Computed values

Formula; Space group; Case; Method; Remark; Result
calcium nickel germanide (CaNi2Ge2); I4/mmm; at the r2SCAN equilibrium geometry; r2SCAN + Boltzmann transport with a constant mean free path; not checked against measurements; "orbital magnetoresistance with the field perpendicular to the current (three-axis average, field × mean free path = 100 T nm) 1.1 %; orbital magnetoresistance with the field perpendicular to the current (three-axis average, field × mean free path = 1000 T nm) 32 %; longitudinal orbital MR ratio [ρ(B) − ρ(0)]/ρ(0) at Bℓ = 100 T nm, three-axis mean 0.63 %; longitudinal orbital MR ratio [ρ(B) − ρ(0)]/ρ(0) at Bℓ = 1000 T nm, three-axis mean 15 %"
P2O5-SiO2 glass with an atomic ratio Si:P of 8:1 (model composition Si32P4O74); -; reaction Si-O + HCl → Si-Cl + H-O of one molecule with one Si-O bond, before gas exposure, at one 1.63 Å bond chosen for a low TS, where the attacked Si is 4-fold coordinated by O and the leaving O is 2-fold coordinated by Si with a bond angle of 137°; r2SCAN+rVV10; the glass is a bond-switching model; "atoms-in-molecules (AIM) charge on the Si undergoing attack 3.27 e; Bader charge of the leaving oxygen -1.63 e"
bare W(110) slab; -; "tris(dimethylamino)silane adsorbed on a full inhibitor layer of aniline (bound by aniline → C6H6N* + ½ H2; 2.0 per nm²), supercell area of 1.48 nm²"; transition-state theory on rev-vdW-DF2//r2SCAN+rVV10; "not checked against measurements; its electronic state is in doubt; with estimated vibrations"; "Arrhenius activation energy Ea,des for desorption of the intact molecule, T = 250 °C 0.73 eV; decadic logarithm of the molecular desorption rate constant in s⁻¹ at 150 °C 9.6; decadic logarithm of the molecular desorption rate constant in s⁻¹ at 250 °C 11.3; decadic logarithm of the molecular desorption rate constant in s⁻¹ at 350 °C 12.4"
amorphous indium gallium zinc oxide with an atomic ratio of In:Ga:Zn = 1:1:4; -; "In atom (neighbours O at 2.05, 2.06, 2.18, 2.19 and 2.30 Å; nearest metal Zn at 3.07 Å; 3.55 Å from the defect) at interstitial H (charge 0; as H on metal; nearest metals Zn at 1.7 Å, Zn at 2.0 Å, Zn at 3.0 Å, Zn at 3.2 Å and In at 3.3 Å)"; r2SCAN meta-GGA; "a learned potential made the glass; the structure isn't a minimum in HSE06; this method's Ga and In couplings were 30 to 70% too small in two measured radicals; the isotropic part lacks core polarization; this form is never the stable one in HSE06"; "¹¹⁵In isotropic hyperfine coupling constant -19.4 MHz; ¹¹⁵In hyperfine interaction along the principal axis of weakest coupling -18.7 MHz; middle eigenvalue of the In-115 hyperfine matrix (ordered by magnitude) -19.6 MHz; ¹¹⁵In hyperfine coupling tensor principal component (largest in magnitude) -19.9 MHz"